Task: estimate the r²SCAN result for HfMoN (space group P4/nmm).
Answer: crystal elongation from the Wulff construction 1, equilibrium morphology flatness 1.37, surface area fraction of the dominant form on the equilibrium crystal shape 56 %, average surface energy γ$_{avg}$ of the Wulff particle 1.935 J/m2, ΔE$_f$ (5 nm particle) -1.041 eV atom⁻¹ and ECS sphericity 0.81

Q: What does r²SCAN give for Ti$_2$VIn (space group Cmcm, #63) (remark: the magnetic order is undecided)?
A: The magnetization M is 0.00 μ_B/atom.

Task: estimate the the study of a defect (r²SCAN+rVV10, against HSE06's band edges) result for In$_{\mathrm{i}}$ in CuIn$_3$As$_2$Se$_2$ (space group P$\bar{4}$m2, #115).
Answer: defect formation enthalpy at mid-gap E$_F$ under the growth conditions most favourable to the defect 1.99 eV and formation energy of the interstitial with the Fermi level at midgap, referenced to the pure element 1.52 eV

Q: What does derived from a search for surface states (r²SCAN+rVV10) give for ordered Ga$_{0.2}$Al$_{0.8}$Sb (space group Imm2, #44) (remark: may differ on a face or cut of like energy)?
A: The surface band gap as a percentage of the bulk gap at the semi-local level is 62 %.

Task: estimate the r²SCAN result for the alpha-strontium metasilicate (10$\bar{1}$) surface.
Answer: E$_{vac}$ − E$_{CBM}$ (semilocal DFT) 1.87 eV and ionization energy (IE) calculated with a semilocal XC functional 7.20 eV

Task: estimate the r²SCAN+rVV10 result for the AcAlO$_3$ (310) surface (space group Pm$\bar{3}$m, #221).
Answer: surface energy per unit area 2.04 J/m2

Q: What does r²SCAN give for ScInSn (space group Cmcm, #63)?
A: The cell volume per atom is 23.2 Å^3/atom.

Q: What does r²SCAN+rVV10 give for rubidium barium phosphate (space group Pnma, #62)?
A: The formation energy per atom is -2.94 eV atom⁻¹.

Q: What does PBEsol give for PtAg$_6$ (space group R$\bar{3}$m, #166) (compare: mixture)?
A: The PBEsol equilibrium volume is 16.43 Å^3/atom and the energy of formation ΔE$_f$ (GGA-PBEsol) is 0.042 eV atom⁻¹.

Q: What does r²SCAN give for the bismuth copper oxytelluride (100) surface (space group P4/nmm, #129) (remark: on (100), with the saddle 0.15 eV below the gas)?
A: The r2SCAN H$_2$O(g) dissociative chemisorption barrier is 0.00 eV.

Task: estimate the r²SCAN result for the CeTiGe (001) surface (space group P4/nmm, #129).
Answer: surface energy per unit area 0.77 J/m2

Q: What does HSE06 give for ordered Sc$_{3.5}$In$_{1.5}$N (space group I4/mmm, #139)?
A: The calculated band-gap energy is 0.00 eV.

Q: What does r²SCAN+rVV10 give for Cu(CO)(HSO4) (space group P21/c)?
A: The shear modulus G is 9 GPa and the E-modulus is 23 GPa.

Q: What does r²SCAN give for Ag$_2$BeGeS$_4$ (space group I$\bar{4}$, #82)?
A: The donor level depth E$_C$ − E$_D$ (hydrogenic model) is 42.8 meV, the donor Bohr radius is 18.5 Å and the static dielectric constant for point-charge screening is 9.1.

Q: What does r²SCAN give for a dilute Sn solute in Pd15SnB8 (space group Cm) (remark: with the Sn on B)?
A: The impurity solution enthalpy is 1.61 eV, the dopant relaxation volume is 16.3 Å³ and the solute-vacancy binding energy is 0.52 eV.

Task: estimate the HSE06 result for Sc$_2$ZrO$_5$ (space group Cmc2$_1$, #36).
Answer: calculated minimum direct band gap 6.27 eV and calculated E$_g$^SOC 6.18 eV

Q: What does r²SCAN+rVV10 give for SbAs$_3$Se$_6$ (space group P2$_1$, #4)?
A: The cell volume per atom is 26.9 Å^3/atom.

Q: What does r²SCAN+rVV10 give for AgCd$_2$AlTe$_4$ (space group I$\bar{4}$, #82) (remark: no self-trapped carrier was found)?
A: The self-trapping energy for holes is 0.00 eV.

Q: What does r²SCAN+rVV10, averaged at 300 K give for LaCoN$_3$ (space group C2/m, #12)?
A: The ⟨m$_h$*⟩ is 2.95 m0.

Task: estimate the HSE06 with spin-orbit coupling result for Ca2Ge3O8 (space group C2/m).
Answer: offset of the lowest direct bandgap above the fundamental bandgap (HSE06 hybrid functional with spin–orbit interaction) 0.32 eV and E$_g$(HSE06) − E$_g$(HSE06+SOC) 0.00 eV

Task: estimate the r²SCAN+rVV10 result for Ga$_3$SbTe$_3$ (space group Cm, #8).
Answer: formation energy per atom -0.32 eV atom⁻¹

Task: estimate the r²SCAN+rVV10 result for the LaGeBi (151) surface (space group Cmcm, #63).
Answer: surface energy per unit area 0.91 J/m2

Q: What does r²SCAN give for Sr3SmRhO6 (space group R-3c)?
A: The K$_0$ is 116 GPa.

Q: What does r²SCAN give for FeNi8 (space group C2/m)?
A: The magnetization M is 0.96 μ_B/atom.